Calculated properties

[r²SCAN] CoPdZn₁₀ (space group C2/m) (remark: without LO-TO splitting): highest zone-center phonon frequency = 230 cm⁻¹
[HSE12] Au₆BSn₂ (space group Fm-3m) (remark: without LO-TO splitting): highest zone-center phonon frequency = 414 cm⁻¹